Computed values

With DD-PBE0 on HSE06 geometries, we obtain for the N_O defect in bixbyite indium(III) oxide (space group Ia-3) (charge 0, spin 1/2, about C1 symmetry, nucleus: O with 4 In at 2.11 to 2.27 Å, 2.88 Å from the atom with the most spin) an isotropic ¹⁷O hyperfine coupling a of -9.55 MHz, an axial ¹⁷O hyperfine coupling b (A∥ = a + 2b) of -7.88 MHz and a net spin on the atom (in its Voronoi cell) of 0.041 electrons.
With PBE0-D3(BJ), we obtain for the gas-phase reaction Zn(NMe2)(OiPr) → Zn(OiPr) + NMe2 a Zn-N distance to the leaving ligand in the reactant of 1.787 Å, a total Wiberg-Mayer bond order to the leaving ligand of 0.54, a relaxed force constant of the bond that breaks of 369 N/m, a Bader charge on the leaving ligand in the reactant of -0.52 e and an electronic dissociation energy to unrelaxed fragments of 281 kJ/mol.
Calculations on the Ni_Al defect in ordered Ga₀.₁₂₅Al₀.₈₇₅N (space group Cm) (ordered compound, not a random alloy, Wyckoff site 2a, 4 × N at d_avg = 1.90 Å) with r2SCAN yield a unpaired electrons (charge +2) of 1, a unpaired electrons (charge +1) of 2, a unpaired electrons (charge 0) of 3, a unpaired electrons (charge -1) of 2, a unpaired electrons (charge -2) of 1 and a local moment on the Ni atom (charge +2, in its PAW sphere) of 0.77 μB.
Calculations on an O atom (bonded to 1 In and 2 Ga; 3.32 Å from the defect) at interstitial H (charge +1; as a hydroxyl; nearest metals Ga at 2.3 Å, Zn at 2.5 Å, In at 2.6 Å, In at 2.9 Å and Ga at 2.9 Å) in amorphous In-Ga-Zn-O (In:Ga:Zn = 1:3:6) with LAK on r2SCAN geometries (remark: such values missed their lab check; a learned potential made the glass) yield a quadrupole coupling C_Q of ¹⁷O of 4.79 MHz.
Calculations on a Sn atom (bonded to 3 N and C) of gaseous tris(dimethylamido)(isopropyl)tin (Sn(iPr)(NMe2)3) (isolated, in vacuum) with r2SCAN on r2SCAN+rVV10 geometries yield a Bader charge of Sn (ground state) of 1.92 e and a Bader charge of Sn (with the core hole, counting its charge) of 2.09 e.
With r2SCAN on HSE06 geometries, we obtain for the Cuᵢ defect in monoclinic hafnia (charge 0, spin 1/2, about C1 symmetry, nucleus: O with 4 Hf at 2.12 to 2.30 Å, 2.86 Å from the atom with the most spin) (remark: this charge is never the stable one) a quadrupole coupling eQVzz/h of ¹⁷O of -0.46 MHz and a net spin on the atom (in its Voronoi cell) of 0.064 electrons.
With r2SCAN+rVV10, we obtain for a C atom (bonded to 3 H and C) of intact adsorbed acetic acid on bare GaN(10-10) (coverage 1.01 per nm²) (remark: at best metastable, as a reacted form is lower) a shortest bond length C-H of 1.09 Å, a longest bond length C-H of 1.10 Å, a bond length C-C of 1.52 Å and a height above the adsorbate-free surface's top heavy atom of 2.3 Å.
Calculations on the Agᵢ defect in quartz (silica) (space group P3₂21) (spin state with total moment 1 μB for defect charge +2 and 0 μB for defect charge +1) with r2SCAN (remark: one charge would lose its carrier to a band; this method missed its lab check) yield a transition level above valence band (+2/+1) of -0.39 eV and a transition level below conduction band (+2/+1) of 7.00 eV.
Calculations on the Cl_Si defect in diamond cubic silicon (charge state +1, free-carrier scattering neglected, defect concentration 1 × 10²⁰ cm⁻³) with r2SCAN + T-matrix and Boltzmann transport (remark: this method missed its lab check on dopants that give free carriers; rough, as its electronic state depends on the k-points; rough, as an atom is too loosely held to be harmonic; its structure depends on the supercell's size) yield a mean phonon-defect scattering rate (1 THz) of 0.89 ns⁻¹, a mean phonon-defect scattering rate (1.5 THz) of 9.6 ns⁻¹, a mean phonon-defect scattering rate (2 THz) of 430 ns⁻¹, a mean phonon-defect scattering rate (3 THz) of 150 ns⁻¹, a mean phonon-defect scattering rate (4 THz) of 170 ns⁻¹ and a mean phonon-defect scattering rate (6 THz) of 120 ns⁻¹.
With PBEsol (partly with r2SCAN force constants) + T-matrix and Boltzmann transport, we obtain for the Se_C defect in 3C-silicon carbide (space group F-43m) (charge state +2, free-carrier scattering neglected) (remark: the same calculation in r2SCAN missed its lab check on dopants that give free carriers; the defect's scattering is probably a little low; may not be converged in the phonon mesh) a lattice thermal conductivity at 300 K (1e17 defects/cm³) of 479 W/(m K), a lattice thermal conductivity at 300 K (1e18 defects/cm³) of 455 W/(m K), a lattice thermal conductivity at 300 K (1e19 defects/cm³) of 358 W/(m K) and a lattice thermal conductivity at 300 K (1e20 defects/cm³) of 191 W/(m K).
With transition-state theory with Eckart tunneling on PBE0-D3(BJ)//ωB97X-D3(BJ) (ωB97X-V for some structures), we obtain for the gas-phase ligand exchange MoCl5 + SiH2Cl2 → MoHCl4 + SiHCl3 (remark: not checked against measurements) a log10 of the rate constant in cm³ molecule⁻¹ s⁻¹ (100 °C, high-pressure limit) of -20.7, a log10 of the rate constant in cm³ molecule⁻¹ s⁻¹ (200 °C, high-pressure limit) of -19.6, a log10 of the rate constant in cm³ molecule⁻¹ s⁻¹ (300 °C, high-pressure limit) of -18.9 and a log10 of the rate constant in cm³ molecule⁻¹ s⁻¹ (400 °C, high-pressure limit) of -18.3.
With LAK on r2SCAN geometries, we obtain for an O atom (bonded to 3 In and 1 Zn; 3.89 Å from the defect) at an O vacancy holding one H (charge +1; as H on metal; the missing O was bonded to 3 In and 1 Zn; nearest metals In at 2.1 Å, In at 2.3 Å, Zn at 2.4 Å, In at 2.7 Å and Zn at 3.1 Å) in amorphous In-Ga-Zn-O (In:Ga:Zn = 4:2:3) (remark: such values missed their lab check; a learned potential made the glass) a quadrupole coupling C_Q of ¹⁷O of -1.13 MHz.
With HSE06-D3//r2SCAN+rVV10, we obtain for Al(NMe2)3 adsorbed on bare α-Al2O3(0001) (coverage 0.73 × 10¹⁴ cm⁻², molecular state) (remark: not checked against measurements; partly dissociated, with a bond stretched by over 18%; counts from the monomer, though the vapour can be largely dimers) an adsorption energy (negative if bound) of -6.82 eV.
With r2SCAN+rVV10//rev-vdW-DF2, we obtain for the reaction CH3CH2CH2CH* → CH3CH2CH2C* + H* on Al/Ir-terminated IrAl(110) (remark: the same calculation in rev-vdW-DF2 missed its lab check) an activation barrier from the adsorbed reactant of 0.62 eV.
Calculations on a Zn atom (bonded to 4 O; 2.84 Å from the defect) at interstitial H (charge -1; as H on metal; nearest metals In at 1.8 Å, Zn at 2.0 Å, In at 2.2 Å, In at 2.7 Å and Zn at 2.8 Å) in a-InGaZnO₄ with r2SCAN (remark: such values missed their lab check; a learned potential made the glass; usually not the lowest form at this charge) yield a quadrupole coupling C_Q of ⁶⁷Zn of 26.4 MHz and a field-gradient asymmetry η of 0.38.
Calculations on the formation of Mo((CH₃)₃CN)* and CH₃C(CH₂)(CH₃)N* from the adsorbed Mo(CH₃C(CH₂)(CH₃)N)((CH₃)₃CN) complex on Mo(321) with RPBE//rev-vdW-DF2 yield an activation barrier from the adsorbed reactant of 1.63 eV.
With ωB97X-D3(BJ), we obtain for gaseous GaMe(tBu)⁻ (singlet, anion of: (tert-butyl)(methyl)gallium) a shortest Ga-C distance (center to ligand) of 2.093 Å, a longest Ga-C distance (center to ligand) of 2.128 Å and a C-Ga-C angle of 98 degrees.
With HSE06-D3(BJ)//r2SCAN+rVV10, we obtain for the reaction H* + Br* → HBr(g) (recombinative desorption) at the two atoms of one dimer (Si-H and Ge-Br) on clean Si(001)-(2×1) apart from the reaction site (A = 2.36 nm² per surface cell) (remark: not checked against measurements) a reaction energy (to the separated products) of 2.49 eV.
With ωB97X-D3(BJ), we obtain for gaseous AlH3(NCMe)⁻ (doublet, anion of: (acetonitrile)trihydridoaluminium) a Al-H distance (center to ligand) of 1.634 Å, a Al-N distance of 1.900 Å, a H-Al-H angle of 111 degrees, a smallest H-Al-N angle of 106 degrees and a largest H-Al-N angle of 110 degrees.
With detailed balance with unit sticking on rev-vdW-DF2, we obtain for Cl adatom on Al/Co-terminated CoAl(110) (remark: this method missed its lab check on binding energies) a log10 of the desorption rate constant in s⁻¹ (200 °C) of -25.8, a log10 of the desorption rate constant in s⁻¹ (300 °C) of -18.7 and a log10 of the desorption rate constant in s⁻¹ (400 °C) of -13.8.
With PBEsol ΔSCF on r2SCAN geometries, we obtain for N on O's site next to interstitial Zn in wurtzite ZnO (space group P63mc) (charge +1, atom: Zn with 4 O at 1.92 to 2.32 Å, 1 N at 2.03 Å and 5 Zn at 2.42 to 2.72 Å, part of the defect) (remark: such values missed their lab check, which had only other elements) a core-level Zn 2p binding-energy shift (relative to the perfect crystal) of 1.24 eV.
Calculations on a Cl atom (bonded to Al; one of 3 alike) of intact adsorbed AlCl3 on amorphous Si₃N₄ (NH₂: 4.3 nm⁻², NH: 4.3 nm⁻²) (surface concentration Γ = 0.86 nm⁻²) with PBEsol ΔSCF on r2SCAN+rVV10 geometries (remark: not checked against measurements; one small patch, and a learned potential made the glass; the surface is metastable, as it has a lower form) yield a core-level Cl 2p3/2 binding-energy shift (relative to Cl bonded to Al in gaseous AlCl3) of -3.41 eV.
With DD-r2SCAN, we obtain for the Ru_Ga defect in zinc-blende gallium arsenide (space group F-43m) (spin state with total moment 0 μB for defect charge +1 and 1 μB for defect charge 0) (remark: such values missed their lab check) an emission width at 0 K (electron capture at charge +1) of 0.12 eV and an emission width at 0 K (hole capture at charge 0) of 0.11 eV.
With HSE06 on r2SCAN+rVV10 geometries, we obtain for a free-standing (101) film of 8 cation layers cut from polar orthorhombic (Pca21) ZrO2 (polar axis c, at -3% biaxial strain, with 1 × (OH⁻ added on the positive face and H⁺ added on the negative face) per 35 Å² cell) (remark: not checked against measurements; sensitive to the arrangement of H; the k-mesh can miss a band edge) an ionisation energy (polarization's positive face) of 6.77 eV, an ionisation energy (polarization's negative face) of 6.79 eV, an electron affinity (polarization's positive face) of 1.78 eV, an electron affinity (polarization's negative face) of 1.80 eV and a theoretical band gap (counting any surface states) of 4.99 eV.